First-principles data

[harmonic transition-state theory on RPBE//rev-vdW-DF2] reaction RhCp(CO)2* → RhCp(CO)* + CO* on Rh(211) precovered with 7.9 NH per nm², 1.78 nm² cell (remark: an adsorbate's ring lies on the surface, and has nearly left its metal; the barrier may be too high, as the path starts above the reactants' lowest state; may be too fast, as any rise to the separated fragments isn't counted): log10 k_f(200 °C) in s⁻¹ = 5.0, log10 k_f(300 °C) in s⁻¹ = 6.3, log10 k_f(400 °C) in s⁻¹ = 7.3
[TASK] As vacancy near the heterointerface of Al0.25Ga0.75As grown pseudomorphically on GaAs(001), 3.5 Å into the GaAs from interface 1, at a site bonded to 4 Ga (remark: one site in one model; the same calculation in HSE06 missed its lab check): defect effective U parameter centered on charge state +2 = -0.34 eV, defect effective U parameter centered on charge state +1 = 1.07 eV, defect effective U parameter centered on charge state 0 = -0.09 eV
[B3LYP-D4/C-PCM with no outer waters] aqueous [Au(NO3)2]⁻, linear, singlet, ligand bound by 2 O; ligand, in any protonation state: nitrate: max. harmonic vib. freq. = 1520 cm-1
[PBEsol ΔSCF on r2SCAN+rVV10 geometries] beta-Si3N4 (0001) (clean surface), C atom (bonded to 3 H and N; C-N 1.49 Å; one of 6 alike) of intact adsorbed Ti(NMe2)4, coverage 0.67 per nm² (remark: not checked against measurements; the surface is metastable, as it has a lower form; at best metastable, as a reacted form is lower): C 1s BE shift, ref. C bonded to 3 H and N in gaseous Ti(NMe2)4, averaged over 8 such atoms = 0.47 eV
[transition-state theory on r2SCAN+rVV10] SiO2(101) surface in the α-cristobalite phase with a silanol number of 4.9 OH/nm² (single silanols), etch step (*NH)SiF2(CH3) + HF(g) + NH3(g) → *NH2 + NH3(g) + SiF3(CH3)(g) (HF breaking the last Si-N back bond, with NH3 as the proton's relay), 1.63 nm² cell (remark: this method missed its lab check on barriers; a lower path may exist; a proton is already shared or passed in the adsorbed state; the products lie above the transition state): common logarithm of the rate coefficient in s⁻¹ for crossing the barrier from the adsorbed state at 25 °C = 4.5, common logarithm of the rate coefficient in s⁻¹ for crossing the barrier from the adsorbed state at 250 °C = 8.4, common logarithm of the rate coefficient in s⁻¹ for crossing the barrier from the adsorbed state at 600 °C = 10.5
[PBEsol ΔSCF on HSE06 geometries] SiO2/Si(001) under 1.5% biaxial tension, Si atom (bonded to 3 Si at 2.41 to 2.52 Å; 1.8 Å from the defect's centre; 8.4 Å into the Si from the interface) at a Si vacancy (charge -1; spin moment 1 μB; 7.6 Å into the Si from the interface) in a stack (remark: atoms' shifts narrowly missed their lab check; one small model of the interface; the frozen core made Si's shifts 12% too large in test molecules): Si 2p binding energy shift due to initial-state effects, relative to the line averaged over the silicon interior before the defect is introduced = 0.40 eV, ΔBE(Si 2p), final-state term, w.r.t. mean line inside defect-free Si = -0.33 eV
[PBEsol ΔSCF on r2SCAN geometries] Ge, (Ga_{Ge}–F_{i}) defect complex, at the measured lattice, charge 0, atom: Ga with 1 F at 1.93 Å and 3 Ge at 2.39 to 2.40 Å, part of the defect (remark: such values missed their lab check, which had only other elements; one k-point can split like atoms by about 0.3 eV): Ga 2p core-level binding energy shift relative to substitutional Ga on the Ge site in charge state -1 = 0.61 eV
[r2SCAN with HSE06 band edges] MgSe4Zn3 in P-43m, Re_{Mg} defect, an ordered alloy: no-phonon line energy for electron trapping by the defect in charge state +2 = 1.85 eV, E_rel (e⁻ capture at q = +2) = 0.21 eV, average phonon energy ⟨ħω⟩ for electron trapping at a defect of charge +2 = 23 meV, lower-bound estimate of the Huang–Rhys parameter S for electron trapping in charge state +2 = 9.5, classical barrier for nonradiative electron capture in the +2 charge state = 3.13 eV, full width at half maximum of the emission band at 300 K for electron capture at charge +2 = 0.26 eV
[r2SCAN on HSE06 geometries] 4H-CSi, (P_{Si}–F_{i}) defect complex, 4H polytype, charge +1, spin 1/2, on the quasi-cubic site of Si, about C1 symmetry, nucleus: C with 1 P at 1.77 Å, 2 Si at 1.83 to 1.90 Å and 1 F at 2.02 Å, with the most spin (remark: this charge is never the stable one; in a test radical the isotropic part was over 25% off the all-electron value): A_iso(¹³C) = 140 MHz, dipolar ¹³C hyperfine coupling constant T (A∥ = a_iso + 2T) = 68.6 MHz
[ωB97X-D3(BJ)] transition state of the gas-phase protolysis ScCp3 + N2H4 → Sc(NH2NH)Cp2 + CpH, singlet path, step 1 of 2: H–C distance (bond formed in the reaction) = 2.06 angstrom, H-C MBO (bond formed on reaction) = 0.15
[PBEsol on HSE06 geometries] diamond (C), (Al_{C}–S_{C}) defect complex, charge 0, spin 1/2, about Cs symmetry: total net spin on aluminum atoms = 0.01 electrons, total net spin on carbon atoms = 0.71 electrons, total net spin on sulfur atoms = 0.28 electrons
[LAK on r2SCAN geometries] Zn2SnO4 (P4122) doped to 1.5×10²¹ cm⁻³ with Ti on the Zn sublattice (6.25% of sites), periodic array of neutral dopants, site beside 6 O, at the undoped r2SCAN lattice, site symmetry 2, no spin-orbit coupling (remark: not checked against measurements): net magnetic moment per dopant = 1.01 μ_B, Ti local moment = 0.88 μ_B, spin magnetic moment on the atoms coordinating Ti = -0.03 μ_B
[r2SCAN+rVV10] Al2AsSb in P-4m2, Mn_{i} defect, an ordered alloy: shortest Mn–Al bond length, q = +2 = 2.78 angstrom, shortest Mn–Al bond length, q = +1 = 2.64 angstrom
[rev-vdW-DF2] dissociation of adsorbed CH2C(CH2)NCHC into adsorbed CH2C(CH2)N and CHC on the Si-terminated NiSi2(111) surface precovered with 15.6 silicon atoms per nm², 1.15 nm² cell (remark: this method missed its lab check on clean surfaces' barriers; the surface itself rearranges; the barrier may be too high, as the path starts above the reactants' lowest state): activation energy (E_a) relative to the adsorbed reactant state = 1.37 eV
[HSE06] non-crystalline In–Ga–Zn oxide with [In]:[Ga]:[Zn] = 2:2:1, interstitial H (charge 0; as H on metal; nearest metals In at 2.3 Å, Ga at 2.3 Å, In at 2.4 Å, Ga at 2.4 Å and Ga at 2.9 Å) (remark: not checked against measurements; a learned potential made the glass): −U/2 with U = E(q+1) + E(q−1) − 2E(q), positive if this form is never stable, counting only the hydride at -1 = 2.34 eV
[HSE06 ΔSCF on r2SCAN geometries] amorphous Ga2O3, Ga atom (neighbours O at 1.90, 1.90, 1.93, 2.01 and 2.03 Å; nearest metal Ga at 2.86 Å; 3.57 Å from the defect) at an O vacancy (charge +2; the missing O was bonded to 3 Ga; nearest metals Ga at 1.4 Å, Ga at 2.0 Å, Ga at 2.3 Å, Ga at 2.7 Å and Ga at 3.3 Å) (remark: not checked against measurements; a learned potential made the glass; without the cell's charged background, about 0.2 eV higher per unit of positive charge): Ga 2p XPS binding energy shift vs. the mean over Ga atoms in the defect-free film = -0.06 eV